Computed values

Task: estimate the DFT-HSE06 result for ZnPd3In2 (space group P4/mmm) (remark: without LO-TO splitting).
Answer: highest phonon wavenumber at q = 0 (without LO–TO splitting) 165 cm⁻¹

Q: What does PET-MAD-S 1.6+D3(BJ) (machine-learned potential) give for TeS2 (space group C2) (+4.5% shear strain between [001] and [010]) (remark: doubtful: it relaxed to a cell whose proportions differ from the given one's by over 8%; without LO-TO splitting)?
A: The highest phonon wavenumber at q = 0 (without LO–TO splitting) is 413 cm⁻¹.

Task: estimate the BEEF-vdW result for Pb2P2Te5 (space group P-3m1) (remark: without LO-TO splitting).
Answer: highest phonon wavenumber at q = 0 (without LO–TO splitting) 233 cm⁻¹

Q: What does GFN1-xTB (tight binding) give for In4NP2As (space group P-4m2) (remark: without LO-TO splitting)?
A: The highest phonon wavenumber at q = 0 (without LO–TO splitting) is 387 cm⁻¹.